formula	symmetry	case	method	result
MgSnO3	Pnma	-	HSE06 hybrid DFT	formation energy from the elements -2.1 eV atom⁻¹
Cu2InGaTeS3	P1	temperature: 600, bands: hse06, carriers: holes, doping: 19	AMSET without the carriers' screening of phonons (r²SCAN's bands fitted to HSE06's, without spin-orbit coupling)	μh (AMSET, 600 K) 20 cm² V⁻¹ s⁻¹; μh (AMSET, 600 K, second-best axis) 19 cm² V⁻¹ s⁻¹; polar optical phonon (POP) fraction of intrinsic hole scattering at 600 K 94 %; inverse hole lifetime due to polar phonons in the impurity-free crystal at 600 K 100.4 per ps; AMSET carrier mobility at a p-type doping level of 10¹⁹ cm⁻³ and T = 600 K 15 cm² V⁻¹ s⁻¹; electrical conductivity σ computed with AMSET for 10¹⁹ cm⁻³ hole doping at 600 K 24 S/cm